PBEsol gives ZnNiCoO4 [Imma] (P = 10 GPa) a first-shell Ni bond distance (max.) of 1.987 Å and a dilatation ΔV/V of -4.240 %.
r2SCAN predicts that NbNi [Pmma] (+1.2% uniaxial strain along [001]) has a first-shell Ni bond distance (max.) of 2.889 Å and a mean transverse strain ε_trans of -0.395 %.
PBEsol gives Ni6PdIr2Fe3 [Pmm2] ((001) in-plane biaxial strain of +2.4%) a first-shell Ni bond distance (max.) of 2.626 Å and an ε⊥ (normal to the (001) plane) of -2.757 %.
r2SCAN gives VNi5 [Cmmm] a first-shell Ni bond distance (max.) of 2.516 Å.
PBEsol predicts that IrCo3Ni [Imm2] has a first-shell Ni bond distance (max.) of 2.553 Å.
PBEsol predicts that InNiCoSb [Pmma] has a first-shell Ni bond distance (max.) of 2.612 Å.
PBEsol gives Ni8Co2Rh [C2/m] ((010) in-plane biaxial strain of -1.6%) a first-shell Ni bond distance (max.) of 2.520 Å and an ε⊥ (normal to the (010) plane) of 1.863 %.
PBEsol gives NiFe7 [Pmmm] ((100) in-plane biaxial strain of -1%) a first-shell Ni bond distance (max.) of 2.432 Å and an ε⊥ (normal to the (100) plane) of 1.362 %.
r2SCAN predicts that AlNi4Ca4 [C2/m] ((010) in-plane biaxial strain of +0.75%) has a first-shell Ni bond distance (max.) of 2.635 Å and an ε⊥ (normal to the (010) plane) of -0.472 %.
PBEsol gives NiIrFeNb [Pmmm] ((001) in-plane biaxial strain of -4.5%) a first-shell Ni bond distance (max.) of 2.653 Å and an ε⊥ (normal to the (001) plane) of 4.281 %.
PBEsol predicts that Co7Ni5 [Pmm2] (+1% uniaxial strain along [001]) has a first-shell Ni bond distance (max.) of 2.479 Å and a mean transverse strain ε_trans of -0.371 %.
PBEsol predicts that Ni5PtCoPd3 [Pm] ((001) in-plane biaxial strain of +3%) has a first-shell Ni bond distance (max.) of 2.895 Å and an ε⊥ (normal to the (001) plane) of -2.788 %.
r2SCAN gives Al8Ni2Nb [Immm] ((100) in-plane biaxial strain of +1.5%) a first-shell Ni bond distance (max.) of 2.752 Å and an ε⊥ (normal to the (100) plane) of -1.191 %.
r2SCAN predicts that Al5Ni3 [C2/m] ((001) in-plane biaxial strain of +1.5%) has a first-shell Ni bond distance (max.) of 2.850 Å and an ε⊥ (normal to the (001) plane) of -1.141 %.
PBEsol gives Ni2Co3Rh [Amm2] ((001) in-plane biaxial strain of -2.4%) a first-shell Ni bond distance (max.) of 2.644 Å and an ε⊥ (normal to the (001) plane) of 2.176 %.
r2SCAN gives Pd4Ni2Ge3 [Amm2] ((001) in-plane biaxial strain of +2%) a first-shell Ni bond distance (max.) of 3.234 Å.
r2SCAN gives Ru5NiSi6 [C2/m] (+1% uniaxial strain along [010]) a first-shell Ni bond distance (max.) of 2.492 Å and a mean transverse strain ε_trans of -0.359 %.
r2SCAN predicts that Sc7Ni2Te2 [Imm2] (-1.5% uniaxial strain along [100]) has a first-shell Ni bond distance (max.) of 3.033 Å and a mean transverse strain ε_trans of 0.444 %.
r2SCAN predicts that Ni3La2 [Cmce] has a first-shell Ni bond distance (max.) of 2.497 Å.
r2SCAN gives Ni3S [C2/m] (P = 5 GPa) a first-shell Ni bond distance (max.) of 2.564 Å and a dilatation ΔV/V of -2.921 %.
r2SCAN predicts that NiCuO2 [Pmmm] ([010] axis strained uniaxially by -1%) has a first-shell Ni bond distance (max.) of 1.877 Å and a mean transverse strain ε_trans of 0.229 %.
r2SCAN gives Al5NiAgBa [C2/m] ([010] axis strained uniaxially by +0.75%) a first-shell Ni bond distance (max.) of 2.514 Å and a mean transverse strain ε_trans of -0.126 %.
r2SCAN gives NiFeMo6Nb8 [Fmmm] (P = 12 GPa) a first-shell Ni bond distance (max.) of 3.157 Å and a dilatation ΔV/V of -4.830 %.
r2SCAN gives Al6CuNi2Pt3 [Cmmm] a first-shell Ni bond distance (max.) of 3.174 Å.